Simulation summary

Al2O3/GaN(0001) with Zn_Ga near the interface (interface 1 (Al2O3 on Ga-polar GaN(0001)), 3.4 Å into the GaN) was studied in TASK (remark: one site in one model; the same calculation in HSE06 missed its lab check), where its (0/-1) charge transition level above the VBM of GaN equals 0.15 eV.
vacant N site near the boundary between SiO2 and GaN(1-100) (4.4 Å from interface 1 on the GaN side, site with 4 Ga neighbors) was studied in HSE06 (remark: one site in one model; this method missed its lab check), where its (+3/+1) charge transition level above the VBM of GaN equals 0.40 eV, its energy from the +3/+1 defect transition level up to the GaN CBM equals 2.81 eV, its ε(+3/+1) − E_VBM, a-SiO2 equals 1.29 eV, its EC − Et (+3/+1, a-SiO2) equals 6.18 eV, its (+1/0) charge transition level above the VBM of GaN equals 2.94 eV and its energy from the +1/0 defect transition level up to the GaN CBM equals 0.27 eV.